Simulation summary

r²SCAN+rVV10 gives bismuth cluster containing 2 atoms, supported on silver(111) (energetically preferred flat adsorption geometry) a shortest intracluster Bi–Bi distance of 3.01 Å, a shortest bond length to surface Ag of 2.84 Å, a Σq_Bader over the cluster atoms of 0.18 e, a net Hirshfeld spin moment of the cluster of 0.0 Bohr magnetons and an adhesion energy of the cluster to the support, without cluster relaxation energy (positive = attractive) of 3.43 eV.